Computed values

With ωB97M-V/SMD//B3LYP-D4, we obtain for Si–N bond rupture upon HF attack on the silicon nitride model compound Si(NH2)2(OH)-NHSiH3 in aqueous media (3 additional explicit water molecules, 1 M etchant, associative mechanism) (remark: this method missed its lab check; the change with temperature is unreliable; probably overstates the barrier, as another protonated group would leave first; ωB97M-V's Si-N barriers are far below those from measured etch rates) a ΔG‡ at 80 °C (maximum rise in G from the reactants or any prior minimum) of 54.0 kJ mol⁻¹ and a decadic logarithm of the Eyring–Polanyi rate per bond in s⁻¹ at 80 °C with etchant at 1 mol dm⁻³ of 4.9. Calculations on aq. H2O2 oxidation of SiH2(OH)-Ge(SiH3)3 (Si-Ge bond, SiGe cluster model) (1 M etchant, +3 explicit H2O, multi-step oxidation) with ωB97M-V/SMD//B3LYP-D4 (remark: this method missed its lab check; the change with temperature is unreliable; ωB97M-V's barriers for Ge and SiGe are far above those from measured etch rates) yield a ΔG‡ at 80 °C (maximum rise in G from the reactants or any prior minimum) of 104.3 kJ mol⁻¹ and a decadic logarithm of the Eyring–Polanyi rate per bond in s⁻¹ at 80 °C with etchant at 1 mol dm⁻³ of -2.6. With ωB97M-V/SMD//B3LYP-D4, we obtain for aqueous In-Sb scission with HF as the etching species (InCl2(H2O)-SbH2 cluster for InSb) (with 3 extra explicit water molecules and 1 M etchant, route where the new group first attaches to the metal) (remark: this method missed its lab check; the change with temperature is unreliable; the metal has fewer neighbors than in many solids, so may react far more easily than its film; the metal may hold too few waters; ωB97M-V's barriers on metals are below measured ones) a ΔG‡ at 80 °C (maximum rise in G from the reactants or any prior minimum) of 110.8 kJ mol⁻¹ and a decadic logarithm of the Eyring–Polanyi rate per bond in s⁻¹ at 80 °C with etchant at 1 mol dm⁻³ of -3.5. Calculations on the aqueous cleavage of the Si-C bond of Si(OH)3-CH2OH (a cluster model of a low-k film, as made or after a plasma) by acid hydrolysis with H3O⁺ (1 M etchant, +3 explicit H2O, dissociative route) with ωB97M-V/SMD//B3LYP-D4 (remark: this method missed its lab check; the change with temperature is unreliable; probably too high, as the hydronium must stay beside the bond) yield a ΔG‡ at 80 °C (maximum rise in G from the reactants or any prior minimum) of 197.9 kJ mol⁻¹, a decadic logarithm of the Eyring–Polanyi rate per bond in s⁻¹ at 80 °C with etchant at 1 mol dm⁻³ of -16.4, a ΔG‡ at 160 °C (maximum rise in G from the reactants or any prior minimum) of 213.9 kJ mol⁻¹ and a decadic logarithm of the Eyring–Polanyi rate per bond in s⁻¹ at 160 °C with etchant at 1 mol dm⁻³ of -12.8. With ωB97M-V/SMD//B3LYP-D4, we obtain for the aqueous cleavage of the Si-O bond of Si(CH=CH2)(OH)2-OSiH3 (a cluster model of a low-k film or a silane's monolayer) by water (associative mechanism, in pure water, 3 extra water molecules treated explicitly) (remark: this method missed its lab check; the change with temperature is unreliable) a ΔG‡ at 80 °C (maximum rise in G from the reactants or any prior minimum) of 110.1 kJ mol⁻¹, a log10 of the per-bond transition state theory rate in s⁻¹ at 80 °C in pure H2O of -3.4, a ΔG‡ at 160 °C (maximum rise in G from the reactants or any prior minimum) of 126.1 kJ mol⁻¹ and a log10 of the per-bond transition state theory rate in s⁻¹ at 160 °C in pure H2O of -2.3. With ωB97M-V/SMD//B3LYP-D4, we obtain for the aqueous oxidation of the Si-Si bond of SiH2(OH)-Si(GeH3)3 (a cluster model of SiGe) by peracetic acid (3 further explicit waters, etchant at 1 mol/L, multistep oxidation) (remark: this method missed its lab check; the change with temperature is unreliable) a ΔG‡ at 80 °C (maximum rise in G from the reactants or any prior minimum) of 92.0 kJ mol⁻¹ and a decadic logarithm of the Eyring–Polanyi rate per bond in s⁻¹ at 80 °C with etchant at 1 mol dm⁻³ of -0.7. Calculations on HF2⁻-induced Si–H bond rupture in Si(SiH3)3-H (a molecular model of silicon) in aqueous media (3 additional explicit water molecules, 1 M etchant, associative mechanism) with ωB97M-V/SMD//B3LYP-D4 (remark: this method missed its lab check; the change with temperature is unreliable) yield a ΔG‡ at 80 °C (maximum rise in G from the reactants or any prior minimum) of 91.3 kJ mol⁻¹ and a decadic logarithm of the Eyring–Polanyi rate per bond in s⁻¹ at 80 °C with etchant at 1 mol dm⁻³ of -0.6. With ωB97M-V/SMD//B3LYP-D4, we obtain for the aqueous cleavage of the Si-H bond of Si(SiH3)3-H (a cluster model of silicon) by two HF (3 more waters included explicitly, 1 mol dm⁻³ etchant with its components already associated, proceeds directly with no adduct) (remark: this method missed its lab check; the change with temperature is unreliable) a ΔG‡ at 80 °C (maximum rise in G from the reactants or any prior minimum) of 111.3 kJ mol⁻¹ and a log10(k_Eyring/s⁻¹) per bond at 80 °C with 1 mol/L pre-associated etchant of -3.6. Calculations on the aqueous cleavage of the Si-N bond of Si(NH2)3-N(CH3)2 (a cluster model of SiCN) by HF (3 further explicit waters, etchant at 1 mol/L, associative path) with ωB97M-V/SMD//B3LYP-D4 (remark: this method missed its lab check; the change with temperature is unreliable; ωB97M-V's Si-N barriers are far below those from measured etch rates) yield a ΔG‡ at 80 °C (maximum rise in G from the reactants or any prior minimum) of 24.4 kJ mol⁻¹ and a decadic logarithm of the Eyring–Polanyi rate per bond in s⁻¹ at 80 °C with etchant at 1 mol dm⁻³ of 9.3. Calculations on the Ga-O bond-breaking reaction in wet etching of Ga silicate (cluster model [Ga(OH)3-OSi(OH)3]⁻) by aqueous H3PO4 (with 3 extra explicit water molecules and 1 M etchant, route where the new group first attaches to the metal) with ωB97M-V/SMD//B3LYP-D4 (remark: this method missed its lab check; the change with temperature is unreliable; the metal has fewer neighbors than in many solids, so may react far more easily than its film; the metal may hold too few waters; ωB97M-V's barriers on metals are below measured ones; forms with a further bridge, which can be much lower, were left out) yield a ΔG‡ at 80 °C (maximum rise in G from the reactants or any prior minimum) of 31.3 kJ mol⁻¹, a decadic logarithm of the Eyring–Polanyi rate per bond in s⁻¹ at 80 °C with etchant at 1 mol dm⁻³ of 8.2, a ΔG‡ at 160 °C (maximum rise in G from the reactants or any prior minimum) of 36.7 kJ mol⁻¹ and a decadic logarithm of the Eyring–Polanyi rate per bond in s⁻¹ at 160 °C with etchant at 1 mol dm⁻³ of 8.5. With ωB97M-V/SMD//B3LYP-D4, we obtain for the HF-assisted Si-Ge hydrolysis step in aqueous etching of SiGe (modeled by the Si(GeH3)(OH)2-GeH3 cluster) (3 extra explicit H2O, [etchant] = 1 M, direct route, no adduct) (remark: this method missed its lab check; the change with temperature is unreliable; ωB97M-V's barriers for Ge and SiGe are far above those from measured etch rates) a ΔG‡ at 80 °C (maximum rise in G from the reactants or any prior minimum) of 97.5 kJ mol⁻¹ and a decadic logarithm of the Eyring–Polanyi rate per bond in s⁻¹ at 80 °C with etchant at 1 mol dm⁻³ of -1.6. Calculations on the aqueous oxidation of the Ge-H bond of GeH(SiH3)F-H (a cluster model of SiGe) by peracetic acid (3 further explicit waters, etchant at 1 mol/L, multistep oxidation) with ωB97M-V/SMD//B3LYP-D4 (remark: this method missed its lab check; the change with temperature is unreliable; B3LYP-D4 and ωB97M-V disagree, so the saddle may be misplaced; probably too high, as this functional overestimates saddles with a long O-O bond; ωB97M-V's barriers for Ge and SiGe are far above those from measured etch rates) yield a ΔG‡ at 80 °C (maximum rise in G from the reactants or any prior minimum) of 139.0 kJ mol⁻¹ and a decadic logarithm of the Eyring–Polanyi rate per bond in s⁻¹ at 80 °C with etchant at 1 mol dm⁻³ of -7.7. Calculations on the aqueous cleavage of the Si-N bond of Si(OH)3-N(SiH3)2 (a cluster model of silicon nitride) by HF with H3PO4 (3 further explicit waters, etchant at 1 mol/L, its parts already together, associative path) with ωB97M-V/SMD//B3LYP-D4 (remark: this method missed its lab check; the change with temperature is unreliable; ωB97M-V's Si-N barriers are far below those from measured etch rates) yield a ΔG‡ at 80 °C (maximum rise in G from the reactants or any prior minimum) of 70.8 kJ mol⁻¹, a log10(k_Eyring/s⁻¹) per bond at 80 °C with 1 mol/L pre-associated etchant of 2.4, a ΔG‡ at 160 °C (maximum rise in G from the reactants or any prior minimum) of 89.5 kJ mol⁻¹ and a log10(k_Eyring/s⁻¹) per bond at 160 °C with 1 mol/L pre-associated etchant of 2.2. With ωB97M-V/SMD//B3LYP-D4, we obtain for the aqueous cleavage of the Hf-O bond of Hf(OH)3-OTi(OH)3 (a cluster model of doped or mixed HfO2) by H2O2 (keeping its O-O bond) (with 3 extra explicit water molecules and 1 M etchant, route where the new group first attaches to the metal) (remark: this method missed its lab check; the change with temperature is unreliable; the metal has fewer neighbors than in many solids, so may react far more easily than its film; the metal may hold too few waters; ωB97M-V's barriers on metals are below measured ones; forms with a further bridge, which can be much lower, were left out) a Gibbs free energy barrier at 80 °C (largest rise from the reactants or any preceding minimum, including off-path minima) of 78.2 kJ mol⁻¹ and a decadic logarithm of the Eyring–Polanyi rate per bond in s⁻¹ at 80 °C with etchant at 1 mol dm⁻³ of 1.3. With ωB97M-V/SMD//B3LYP-D4, we obtain for the oxidation of the Si-Si bond in the silicon cluster model SiH(SiH3)2-SiH3 by aqueous H2O2/HF (microsolvated by 3 additional waters, 1 M etchant with its components preassociated, oxidation via a stepwise route) (remark: this method missed its lab check; the change with temperature is unreliable) a ΔG‡ at 80 °C (maximum rise in G from the reactants or any prior minimum) of 134.4 kJ mol⁻¹ and a log10(k_Eyring/s⁻¹) per bond at 80 °C with 1 mol/L pre-associated etchant of -7.0. With ωB97M-V/SMD//B3LYP-D4, we obtain for the aqueous cleavage of the Si-N bond of Si(NH2)2F-NHSiH3 (a cluster model of silicon nitride) by water (helped by acetic acid) (3 additional explicit water molecules, 1 M etchant, associative mechanism) (remark: this method missed its lab check; the change with temperature is unreliable; probably overstates the barrier, as another protonated group would leave first; ωB97M-V's Si-N barriers are far below those from measured etch rates) a Gibbs free energy barrier at 80 °C (largest rise from the reactants or any preceding minimum, including off-path minima) of 36.5 kJ mol⁻¹ and a decadic logarithm of the Eyring–Polanyi rate per bond in s⁻¹ at 80 °C with etchant at 1 mol dm⁻³ of 7.5. Calculations on the aqueous cleavage of the P-O bond of PO(OH)2-OPO(OH)2 (a cluster model of phosphosilicate glass) by water (helped by H3PO4) (3 extra explicit H2O, [etchant] = 1 M, direct route, no adduct) with ωB97M-V/SMD//B3LYP-D4 (remark: this method missed its lab check; the change with temperature is unreliable) yield a ΔG‡ at 80 °C (maximum rise in G from the reactants or any prior minimum) of 113.7 kJ mol⁻¹, a decadic logarithm of the Eyring–Polanyi rate per bond in s⁻¹ at 80 °C with etchant at 1 mol dm⁻³ of -3.9, a ΔG‡ at 160 °C (maximum rise in G from the reactants or any prior minimum) of 112.8 kJ mol⁻¹ and a decadic logarithm of the Eyring–Polanyi rate per bond in s⁻¹ at 160 °C with etchant at 1 mol dm⁻³ of -0.6. Calculations on aqueous-phase Ge–O bond cleavage by H2O in the Ge(OH)3-OSiH3 model cluster for the oxide of SiGe (associative mechanism, in pure water, 3 extra water molecules treated explicitly) with ωB97M-V/SMD//B3LYP-D4 (remark: this method missed its lab check; the change with temperature is unreliable) yield a ΔG‡ at 80 °C (maximum rise in G from the reactants or any prior minimum) of 63.1 kJ mol⁻¹, a log10 of the per-bond transition state theory rate in s⁻¹ at 80 °C in pure H2O of 3.5, a ΔG‡ at 160 °C (maximum rise in G from the reactants or any prior minimum) of 79.6 kJ mol⁻¹ and a log10 of the per-bond transition state theory rate in s⁻¹ at 160 °C in pure H2O of 3.4. Calculations on the oxidation of the Si-H bond in the SiGe cluster model Si(GeH3)3-H by aqueous peracetic acid (oxidation in a single elementary step, 1 molar etchant, 3 more waters included explicitly) with ωB97M-V/SMD//B3LYP-D4 (remark: this method missed its lab check; the change with temperature is unreliable; B3LYP-D4 and ωB97M-V disagree, so the saddle may be misplaced; probably too high, as this functional overestimates saddles with a long O-O bond) yield a ΔG‡ at 80 °C (maximum rise in G from the reactants or any prior minimum) of 151.0 kJ mol⁻¹ and a decadic logarithm of the Eyring–Polanyi rate per bond in s⁻¹ at 80 °C with etchant at 1 mol dm⁻³ of -9.5. Calculations on the aqueous cleavage of the Ge-O bond of Ge(OH)3-OSiH3 (a cluster model of SiGe's oxide) by acetic acid (3 additional explicit water molecules, 1 M etchant, associative mechanism) with ωB97M-V/SMD//B3LYP-D4 (remark: this method missed its lab check; the change with temperature is unreliable) yield a ΔG‡ at 80 °C (maximum rise in G from the reactants or any prior minimum) of 64.5 kJ mol⁻¹ and a decadic logarithm of the Eyring–Polanyi rate per bond in s⁻¹ at 80 °C with etchant at 1 mol dm⁻³ of 3.3. With ωB97M-V/SMD//B3LYP-D4, we obtain for the reaction in water of the HF2⁻ anion with the silicon nitride model compound Si(NH2)2F-NHSiH3 to break the Si–N bond (no further explicit waters, etchant at 1 mol/L, associative path) (remark: this method missed its lab check; the change with temperature is unreliable; probably overstates the barrier, as another protonated group would leave first; with so few waters the separated reactants lie too high, so the etchant seems too reactive; ωB97M-V's Si-N barriers are far below those from measured etch rates) a Gibbs free energy barrier at 80 °C (largest rise from the reactants or any preceding minimum, including off-path minima) of 49.2 kJ mol⁻¹ and a decadic logarithm of the Eyring–Polanyi rate per bond in s⁻¹ at 80 °C with etchant at 1 mol dm⁻³ of 5.6. With ωB97M-V/SMD//B3LYP-D4, we obtain for aqueous Ge-O scission with HF as the etching species (GeCl2(OH)-OGeH3 cluster for GeO2) (3 additional explicit water molecules, 1 M etchant, associative mechanism) (remark: this method missed its lab check; the change with temperature is unreliable; the vibrations don't confirm a saddle) a ΔG‡ at 80 °C (maximum rise in G from the reactants or any prior minimum) of 51.1 kJ mol⁻¹ and a decadic logarithm of the Eyring–Polanyi rate per bond in s⁻¹ at 80 °C with etchant at 1 mol dm⁻³ of 5.3. Calculations on aqueous Si-O scission with HF as the etching species (Si(OH)3-OSiH3 cluster for SiO2) (1 further explicit water, etchant at 1 mol/L, associative path) with ωB97M-V/SMD//B3LYP-D4 (remark: this method missed its lab check; the change with temperature is unreliable) yield a ΔG‡ at 80 °C (maximum rise in G from the reactants or any prior minimum) of 82.3 kJ mol⁻¹ and a decadic logarithm of the Eyring–Polanyi rate per bond in s⁻¹ at 80 °C with etchant at 1 mol dm⁻³ of 0.7. With ωB97M-V/SMD//B3LYP-D4, we obtain for the aqueous cleavage of the Si-Si bond of Si(NH2)3-SiH3 (a cluster model of silicon-rich nitride) by HF (3 additional explicit water molecules, 1 M etchant, associative mechanism) (remark: this method missed its lab check; the change with temperature is unreliable; probably overstates the barrier, as another protonated group would leave first) a Gibbs free energy barrier at 80 °C (largest rise from the reactants or any preceding minimum, including off-path minima) of 61.7 kJ mol⁻¹ and a decadic logarithm of the Eyring–Polanyi rate per bond in s⁻¹ at 80 °C with etchant at 1 mol dm⁻³ of 3.7.